Calculated properties

DFT-r2SCAN predicts that YP5 (space group P2_1/m) has a ρ of 3.30 g/cc and a cohesion energy of 4.17 eV/atom.
DFT-r2SCAN gives NaTlBaO3 (space group C2/c) a ρ of 7.02 g/cc, an energy relative to the most stable decomposition products of -1 meV atom⁻¹ and a cohesion energy of 4.02 eV/atom.
DFT-r2SCAN gives TiTaSbO6 (space group P-1) a ρ of 6.70 g/cc, an energy relative to the most stable decomposition products of 8 meV atom⁻¹ and a cohesion energy of 6.27 eV/atom.
r2SCANh predicts that Sr8MnHf7N16 (space group C2/m) has a ρ of 8.25 g/cc and an energy relative to the most stable decomposition products of 63 meV atom⁻¹.
DFT-r2SCAN predicts that Ir3Zn (space group Imm2) has a ρ of 18.99 g/cc, an energy relative to the most stable decomposition products of -1 meV atom⁻¹, a cohesion energy of 5.81 eV/atom and an electronic DOS g(E_F) of 0.47 per eV per atom.
DFT-r2SCAN gives Ag20Au15Ga (space group Pmm2) a ρ of 13.79 g/cc, an energy relative to the most stable decomposition products of 20 meV atom⁻¹, a cohesion energy of 3.16 eV/atom and an electronic DOS g(E_F) of 0.28 per eV per atom.
r2SCAN+rVV10 gives Cs4InI5 (space group I4) a ρ of 4.00 g/cc, an energy relative to the most stable decomposition products of 56 meV atom⁻¹ and a cohesion energy of 2.79 eV/atom.
DFT-HSE06 predicts that Pr7HfNi8Bi8 (space group F-43m) has a ρ of 9.66 g/cc and an energy relative to the most stable decomposition products of 33 meV atom⁻¹.
DFT-r2SCAN gives EuPd2Al3 (space group P6/mmm) a ρ of 6.75 g/cc, an energy relative to the most stable decomposition products of -21 meV atom⁻¹, a cohesion energy of 4.33 eV/atom and an electronic DOS g(E_F) of 0.71 per eV per atom.
DFT-r2SCAN gives BaZnIn (space group Pnma) a ρ of 6.06 g/cc, an energy relative to the most stable decomposition products of 45 meV atom⁻¹, a cohesion energy of 2.39 eV/atom and an electronic DOS g(E_F) of 0.77 per eV per atom.
DFT-r2SCAN gives DyNi3As2 (space group C2/m) a ρ of 9.25 g/cc, an energy relative to the most stable decomposition products of 4 meV atom⁻¹ and an electronic DOS g(E_F) of 0.48 per eV per atom.
r2SCAN+U gives Ba3Hf2O7 (space group I4/mmm) a ρ of 7.70 g/cc and an energy relative to the most stable decomposition products of -1 meV atom⁻¹.
DFT-r2SCAN predicts that Ge2Te3 (space group P-31m) has a ρ of 5.69 g/cc, an energy relative to the most stable decomposition products of 25 meV atom⁻¹, a cohesion energy of 2.95 eV/atom and an electronic DOS g(E_F) of 0.42 per eV per atom.
DFT-r2SCAN gives Li2BaIn (space group Pmmn) a ρ of 3.66 g/cc, an energy relative to the most stable decomposition products of 19 meV atom⁻¹, a cohesion energy of 2.21 eV/atom and an electronic DOS g(E_F) of 0.78 per eV per atom.
DFT-r2SCAN predicts that 6H-perovskite Ba3MgIr2O9 has a ρ of 7.86 g/cc, an energy relative to the most stable decomposition products of 6 meV atom⁻¹, a cohesion energy of 5.32 eV/atom and an electronic DOS g(E_F) of 0.18 per eV per atom.
DFT-r2SCAN predicts that KCuO2 (space group Cmcm) has a ρ of 3.24 g/cc, an energy relative to the most stable decomposition products of -81 meV atom⁻¹ and a cohesion energy of 3.77 eV/atom.
DFT-r2SCAN predicts that IrN2 (space group P21/c) has a ρ of 13.32 g/cc, an energy relative to the most stable decomposition products of 315 meV atom⁻¹ and a cohesion energy of 5.24 eV/atom.
r2SCAN+rVV10 gives VMo3Sb4O4F36 (space group P1) a ρ of 3.89 g/cc, an energy relative to the most stable decomposition products of 31 meV atom⁻¹ and a cohesion energy of 4.13 eV/atom.
Measurements on Mg2InSbO6 (rhombohedral Mg3TeO6 type, R-3) find a density of 5.43 g/cm³ (X-ray density). DFT-r2SCAN predicts that Mg2InSbO6 (space group R3) has a ρ of 5.66 g/cc, an energy relative to the most stable decomposition products of -3 meV atom⁻¹ and a cohesion energy of 4.77 eV/atom.
In the lab, CdGeAs2 (I-42d) shows a density of 5.6 g/cm³ (chalcopyrite, pycnometric). DFT-r2SCAN predicts that chalcopyrite CdGeAs2 (space group I-42d) has a ρ of 5.50 g/cc, an energy relative to the most stable decomposition products of -21 meV atom⁻¹ and a cohesion energy of 2.82 eV/atom.
DFT-r2SCAN predicts that Zr6N (space group P-31m) has a ρ of 6.43 g/cc, an energy relative to the most stable decomposition products of 18 meV atom⁻¹, a cohesion energy of 6.14 eV/atom and an electronic DOS g(E_F) of 0.84 per eV per atom.
r2SCANh gives Cu8Hg3WSi4Te8Se8 (space group P1) a ρ of 6.37 g/cc and an energy relative to the most stable decomposition products of 142 meV atom⁻¹.
r2SCAN+rVV10 gives SbTeS5 (space group P1) a ρ of 3.34 g/cc, an energy relative to the most stable decomposition products of 106 meV atom⁻¹ and a cohesion energy of 2.96 eV/atom.
DFT-r2SCAN predicts that Cu2MgGeSe4 (space group I-42m) has a ρ of 4.96 g/cc, an energy relative to the most stable decomposition products of 18 meV atom⁻¹ and a cohesion energy of 3.52 eV/atom.
DFT-r2SCAN predicts that Li3Ni4Ge2 (space group P-3m1) has a ρ of 6.51 g/cc, an energy relative to the most stable decomposition products of 26 meV atom⁻¹, a cohesion energy of 3.74 eV/atom and an electronic DOS g(E_F) of 0.41 per eV per atom.
r2SCANh predicts that HgCd7Si8As4P12 (space group P1) has a ρ of 4.49 g/cc and an energy relative to the most stable decomposition products of 7 meV atom⁻¹.
DFT-r2SCAN gives CdTi4N3 (space group P63/mmc) a ρ of 6.08 g/cc, an energy relative to the most stable decomposition products of 24 meV atom⁻¹, a cohesion energy of 5.80 eV/atom and an electronic DOS g(E_F) of 0.55 per eV per atom.
r2SCAN+rVV10 predicts that Ba5As2O2 (space group Ima2) has a ρ of 5.04 g/cc, an energy relative to the most stable decomposition products of 21 meV atom⁻¹ and a cohesion energy of 4.55 eV/atom.
r2SCAN+rVV10 predicts that X1-La2SiO5 has a ρ of 5.55 g/cc, an energy relative to the most stable decomposition products of -32 meV atom⁻¹ and a cohesion energy of 7.09 eV/atom.
DFT-r2SCAN predicts that Ho2Pd2Pb (space group P4/mbm) has a ρ of 11.37 g/cc, an energy relative to the most stable decomposition products of -43 meV atom⁻¹ and an electronic DOS g(E_F) of 0.53 per eV per atom.
DFT-r2SCAN gives GdOs2Al2B (space group P4/mmm) a ρ of 10.36 g/cc, an energy relative to the most stable decomposition products of 15 meV atom⁻¹, a cohesion energy of 6.17 eV/atom and an electronic DOS g(E_F) of 0.35 per eV per atom.
DFT-r2SCAN predicts that Ca7TiRu16O48 (space group P31m) has a ρ of 5.06 g/cc, an energy relative to the most stable decomposition products of 40 meV atom⁻¹ and a cohesion energy of 5.21 eV/atom.